Compound & Space group & Theory & Remark & Total (electronic + ionic) dielectric constant & observed \\
\hline
GaP & - & DFT (PBEsol) & - & 13 & static permittivity 10.7 \\
CdZnSiS4 & No. 74 & DFT (PBE) & doubtful & 17 & - \\
monoclinic KH2N & P21/m & DFT (PBE) & - & 14 & - \\
CsRbNaScF6 & F-43m & DFT (PBEsol) & - & 9 & - \\
Na3Li3CdBr8 & No. 12 & DFT (PBEsol) & - & 19 & - \\
ordered Hf0.5Ti0.5O2 & No. 13 & DFT (PBE) & - & 26 & Hf0.5Ti0.5O2 (phase not stated): static permittivity 34.6 (ceramic, furnace-cooled (low) form) \\
La2LuAlO6 & No. 12 & DFT (PBEsol) & - & 28 & - \\
GaAlO3 & No. 148 & DFT (PBEsol) & - & 12 & - \\
ZnSiN2 & No. 156 & DFT (PBE) & doubtful & 11 & - \\
ordered Sn0.5Si0.5O2 & No. 7 & DFT (PBEsol) & - & 5 & - \\
ordered KBr0.25Cl0.75 & No. 229 & DFT (PBEsol) & - & 9 & - \\
Li9Bi2Sb & No. 71 & DFT (PBEsol) & doubtful & 24 & - \\
ordered Si2.5Ge0.5N4 & No. 82 & DFT (PBE) & - & 10 & - \\
TiSnGeSiO8 & P1 & DFT (r2SCAN) & - & 5 & - \\
SeS2 & No. 5 & PBE+D3(BJ) & - & 10 & - \\
Ca2AsBr & No. 156 & DFT (PBEsol) & - & 10 & - \\
rock-salt AgCl & - & DFT (PBEsol) & - & 12 & static permittivity 12.3 (cerargyrite) \\
Nb2O5 & C2/m & DFT (PBE) & - & 36 & Nb2O5 (amorphous): static permittivity 40 \\
ordered Cd2P3I0.5Cl0.5 & No. 5 & DFT (PBEsol) & doubtful: differences from other cells or methods may come from unequal k-meshes, smearings or other settings & 17 & - \\
zinc-blende MgS & - & DFT (PBE) & - & 7 & MgS (rock salt, Fm-3m): static permittivity 11 \\
ScAlIn2O6 & No. 146 & DFT (PBEsol) & - & 14 & - \\
ZrWN2O2 & No. 7 & DFT (PBE) & - & 34 & - \\
MgGeO2 & No. 11 & DFT (PBE) & - & 11 & - \\
YLu3O6 & No. 8 & DFT (PBEsol) & - & 21 & - \\